First-principles data

Task: estimate the HSE06 result for Pt(Si) in 4H-carborundum (4H host, h site of the Si sublattice, -1 charge state, spin-3/2, near-C3v symmetry).
Answer: combined contribution of all carbon atoms to the net spin magnetisation 1.52 electrons, combined contribution of all platinum atoms to the net spin magnetisation 1.06 electrons and combined contribution of all silicon atoms to the net spin magnetisation 0.42 electrons

Task: estimate the PBEsol on HSE06 geometries result for Hf(C) in diamond (carbon) (charge state -1, S = 1/2, approximately D_2d symmetry).
Answer: combined contribution of all carbon atoms to the net spin magnetisation 0.71 electrons and combined contribution of all hafnium atoms to the net spin magnetisation 0.29 electrons